Task: estimate the DFT (PBE) result for a (001) slab of NbW₂ (I4/mmm, tetragonal) (9.7 Å film).
Answer: mean nearest-neighbor separation 2.700 Å, film thickness (nucleus to nucleus) 7.709 Å and separation of the closest pair of atoms 2.678 Å

Q: What does DFT (PBE) give for a (010) slab of GdScSi₂ (Amm2, orthorhombic) (8.3 Å film)?
A: The mean nearest-neighbor separation is 2.639 Å, the film thickness (nucleus to nucleus) is 6.449 Å and the separation of the closest pair of atoms is 2.382 Å.

Task: estimate the DFT (PBEsol) result for a film with its surfaces parallel to the (110) planes of TaC (about 8 Å thick, with Zr for the outermost Ta).
Answer: mean nearest-neighbor separation 2.055 Å, geometric thickness (center to center of the outermost atoms) 6.917 Å and distance from a substituted site to the nearest host atom in the film 2.103 Å

Task: estimate the DFT (PBE) result for a (111) slab of vacancy-ordered double perovskite Rb₂TiCl₆ (Fm3̄m, cubic) (17.7 Å film).
Answer: mean nearest-neighbor separation 2.625 Å, film thickness (nucleus to nucleus) 14.63 Å and separation of the closest pair of atoms 2.344 Å